Crystal  Space group  Case  Method  Remark  Result
InGaSSe  P-3m1  sheet, 2 layers  PBE+D3(BJ)  -  cleavage energy 0.33 J/m2
ordered Ge0.5Si4.5C  Cm  indium dopant on a silicon site (InSi) (site 4 of 9), substitution level 1/18  optB88-vdW  -  D(E) averaged from about 0.4 eV below to about 0.4 eV above EF 0.182 states/eV per atom
In2Ga2Se3Te  P3m1  -  MACE-MPA-0+D3(BJ) (machine-learned potential)  -  K0 29 GPa
ZrSi5N8  I-4  neutral N vacancy (next to 2 Si), 28-atom cell, from the pure elements  GGA-PBEsol  doubtful: it includes the strain energy of another functional's geometry  defect formation energy 2.88 eV
RbFe2Bi2  I4/mmm  -  GGA-PBE  -  D(E) averaged from about 0.2 eV below to about 0.2 eV above EF 0.488 states/eV per atom; spin polarization around the Fermi energy 10.04 %; maximum atom-resolved spin moment 2.329 μ_B
Pt2AgCu3  Amm2  -  GGA-PBEsol  -  D(E) averaged from about 0.2 eV below to about 0.2 eV above EF 0.365 states/eV per atom
Ta2VN3  P3  -  r²SCAN  -  formation energy from the elements -1.28 eV/atom
TiSi (010)  Cmmm  12.3 Å thick layer  GGA-PBE  -  D(E) averaged from about 0.2 eV below to about 0.2 eV above EF 0.697 states/eV per atom
Ti4Co7Ge6  Im-3m  neutral antisite cobalt on the titanium sublattice (CoTi), 34-atom host supercell  DFT-LDA  -  D(E) averaged from about 0.4 eV below to about 0.4 eV above EF 0.697 states/eV per atom; spin polarization around the Fermi energy -5.36 %; total spin magnetic moment of the cell 1.252 μ_B; maximum atom-resolved spin moment 0.841 μ_B
vacancy-ordered double perovskite Cs2PbCl6  Fm-3m  (110) surface, 11.5 Å film  GGA-PBE  -  theoretical band gap Eg 1.36 eV
MgHgZn2S4  P3m1  nitrogen dopant on a sulfur site (NS) (next to 1 Hg and 3 Zn), 25% N doping  SCAN  -  theoretical maximum bandgap in the neighbourhood of the Fermi energy 1.306 eV; theoretical HOMO-LUMO gap 0.000 eV
SnGeSi (100)  C2/m  H-capped slab of thickness 18.6 Å  HSEsol  -  theoretical band gap Eg 0.87 eV
Ti3SnO8  R-3  -  HSE  doubtful: it includes the strain energy of another functional's geometry  mixing energy relative to SnO2 and TiO2 in the Pa-3 structure 4.470 meV atom⁻¹
MoOSe  P2_13  neutral selenium vacancy defect (VSe), 24-atom host supercell, chemical potentials taken from the elemental phases  GGA-PBEsol  -  defect formation energy 1.31 eV
YB2  -  (11-20) thin film, around 12 angstroms thick, outermost yttrium swapped out for hafnium  GGA-PBEsol  -  E_vac − EF 4.16 eV
zinc-blende GeC  F-43m  -  GGA-PBEsol  -  ν (Hill average) 0.178; longitudinal acoustic velocity (polycrystalline average) 8.115 km/s; transverse acoustic velocity vT in polycrystalline form 5.080 km/s; Debye temperature from elastic constants 730.1 K
TiCoBi  F-43m  -  SevenNet-l3i5 (machine-learned potential)  -  atomic volume 18.4 A^3/atom
SiP  -  sheet  GGA-PBE  -  lattice parameter along the a axis 3.537 angstrom; unit-cell edge length b 20.56 angstrom; vertical distance between the top and bottom atoms 4.729 angstrom
InGa3Al2N6  P3m1  neutral In-on-Ga antisite (site 2 of 3), 36-atom cell, from the pure elements  GGA-PBE  doubtful: it includes the strain energy of another functional's geometry  defect formation energy 1.70 eV
BiSb3SeTe5  Cm  arsenic dopant on a tellurium site (AsTe) (site 1 of 5), substitution level 1/15  PBE+D3(BJ)  -  lattice parameter along the a axis 7.325 angstrom; unit-cell edge length b 4.219 angstrom; lattice parameter c 19.88 angstrom; ⟨d⟩ from the doped site to its 3 NNs 2.763 angstrom; volumetric strain based on volume per atom -1.939 %
CdI2-type FeBr2  -  nanosheet, 2 layers thick  GGA-PBE  -  total magnetic moment per atom 1.33 μB per atom
orthorhombic PtSi (010)  -  3.6 Å thick layer  RPBE  doubtful: it includes the strain energy of another functional's geometry  γ_surf 1.02 J/m2
RuGe (110)  Pm-3m  4.2 Å thick layer  HSE  doubtful: the k-mesh, or the interpolation on it, may be too coarse  E_vac − EF 4.88 eV
NaAg2  Fd-3m  neutral sodium vacancy defect (VNa), 24-atom host supercell  r²SCAN  -  D(E) averaged from about 0.4 eV below to about 0.4 eV above EF 0.274 states/eV per atom